HSE06 hybrid DFT predicts that LaZnGe₂Si (I4mm) (remark: doubtful: it includes the strain energy of another functional's geometry) has a ΔHf of -0.34 eV atom⁻¹.

r2SCAN meta-GGA predicts that Sc2AlF9 (P-3m1) (-2.4% biaxial strain in the (0001) plane) has a length of lattice vector a of 5.353 Å, a c-axis lattice parameter of 6.955 Å, a calculated density of 2.769 g/cc, a mean nearest-neighbour distance of 1.879 Å, a d_min(F–first shell) of 1.797 Å and a distance from fluorine to the furthest atom in its first coordination sphere of 2.007 Å.

r2SCAN meta-GGA predicts that LaRhP (I4₁md) (-1.6% uniaxial strain along [110]) has a lowest optical-branch frequency at the BZ center (negative for an imaginary mode) of 83.88 1/cm.

HSE06 hybrid DFT gives gallium tantalate (C2/m) a calculated Eg (direct) of 6.152 eV.